beta-silicon carbide by r2SCAN → total-energy difference E − E_R3m -0.62 meV per atom
ordered CdSe0.5Te0.5 [No. 115] by PBE → total-energy difference E − E_R3m -3.56 meV per atom
cubic perovskite strontium titanate by MACE-MPA-0 (machine-learned potential) → total-energy difference E − E_R3m 1.84 meV per atom
KNbO3 (potassium niobate) [No. 221] by vdW-DF-C09 (remark: doubtful: it includes the strain energy of another functional's geometry) → total-energy difference E − E_R3m 3.42 meV per atom
GaAlN2 [P3m1] by r2SCAN → total-energy difference E − E_R3m -11.50 meV per atom
ordered Cd0.5Zn0.5S [No. 115] by r2SCAN (remark: doubtful: it includes the strain energy of another functional's geometry) → total-energy difference E − E_R3m -14.83 meV per atom
magnesium aluminate spinel [No. 227] by PBE+D3(BJ) (remark: doubtful: it includes the strain energy of another functional's geometry) → total-energy difference E − E_R3m -49.92 meV per atom
ordered Mg0.5Zn0.5O [No. 166] by PET-OMAD-S (machine-learned potential) → total-energy difference E − E_R3m -16.08 meV per atom
tetragonal lead titanate [No. 99] by PBEsol+U → total-energy difference E − E_R3m -2.49 meV per atom
inverse spinel MgGa2O4 [Imma] by PBEsol → total-energy difference E − E_R3m -20.89 meV per atom
ordered Si0.5Sn0.5 [No. 221] by PBEsol (remark: doubtful: it includes the strain energy of another functional's geometry) → total-energy difference E − E_R3m 230.2 meV per atom
cubic barium titanate [No. 221] by PBE+U → total-energy difference E − E_R3m 3.39 meV per atom